Calculated properties

formula  symmetry  case  theory  remark  result
Ru$_5$Ta$_2$As  Pbam, No. 55  -  DFT-r2SCAN  -  lattice constant a 5.423 Å; lattice constant b 10.62 Å; lattice constant c 4.041 Å
wurtzite ZnS  P63mc  Pd substituting for Zn, 1 in 18  DFT-r2SCAN  -  lattice constant a 3.796 Å; lattice constant c 6.302 Å; mean distance from the doped site to its 4 nearest neighbours 2.406 Å; change in volume per atom 0.398 %
IrMnBaAs$_2$  I$\bar{4}$m2, No. 119  -  DFT-r2SCAN  not the ground state  lattice constant a 4.045 Å; lattice constant c 13.28 Å
Rb2MgCdF6  Fm-3m  Hg substituting for Cd, 1 in 4  DFT-HSE06  -  lattice constant a 8.531 Å; mean distance from the doped site to its 6 nearest neighbours 2.286 Å; change in volume per atom 1.010 %
Mg3AuZn8  R3m  Ga substituting for Zn (site 2 of 4), 12.5% Ga  DFT-r2SCAN  -  lattice constant a 5.111 Å; lattice constant c 25.23 Å; mean distance from the doped site to its 6 nearest neighbours 2.601 Å; change in volume per atom 1.572 %
tetragonal As2 Ba1 Cr1 Cu1  I$\bar{4}$m2, no. 119  -  DFT-r2SCAN  -  lattice constant a 4.130 Å; lattice constant c 12.95 Å
Sc2Ni6B  Fm-3m  -  DFT-r2SCAN  -  lattice constant a 7.510 Å
Y$_2$MgS$_3$  -  (100)-oriented film, about 8 Å thick ({110} on the underlying cubic axes)  DFT-PBEsol  -  lattice constant a 3.794 Å; lattice constant b 16.33 Å; mean distance to the nearest neighbour 2.594 Å; height between the outermost atoms 5.896 Å
Ba8RhPt3  R-3m  -  DFT-r2SCAN  -  lattice constant a 9.160 Å; lattice constant c 22.35 Å
wolframite NbInO$_4$  -  Hg incorporated on the In sublattice, 1 in 4  DFT-r2SCAN  -  lattice constant a 4.886 Å; lattice constant b 5.855 Å; lattice constant c 5.167 Å; mean distance from the doped site to its 6 nearest neighbours 2.256 Å; change in volume per atom 1.798 %
Zr$_3$S$_2$Se$_4$  P3m1, No. 156  -  r²SCAN+D3(BJ)  -  lattice constant a 3.752 Å; lattice constant c 18.18 Å
Al$_6$Ga$_3$Ag$_2$  R$\bar{3}$m, No. 166  -  DFT-r2SCAN  -  lattice constant a 2.928 Å; lattice constant c 73.26 Å
ordered Sr$_{0.5}$Ca$_{0.5}$CuAs  P$\bar{3}$m1, No. 164  -  DFT-r2SCAN  -  lattice constant a 4.203 Å; lattice constant c 8.248 Å
ordered Cs$_{1.5}$Li$_{1.5}$As  R$\bar{3}$m, No. 166  Zn incorporated on the Li sublattice, 1 in 12  DFT-PBEsol  -  lattice constant a 6.433 Å; lattice constant c 22.33 Å; mean distance from the doped site to its 2 nearest neighbours 2.334 Å; change in volume per atom 0.280 %
Bi8Se5Cl  R3m  middle pair  r²SCAN+D3(BJ)  -  lattice constant a 8.647 Å; lattice constant c 40.13 Å; shortest distance between the two Cl atoms 5.880 Å
low-temperature triclinic IrTe$_2$  -  Sb incorporated on the Te sublattice (site 3 of 5), 1 in 30  DFT-r2SCAN  -  lattice constant a 3.989 Å; lattice constant b 6.816 Å; lattice constant c 14.61 Å; mean distance from the doped site to its 3 nearest neighbours 2.658 Å; change in volume per atom -0.301 %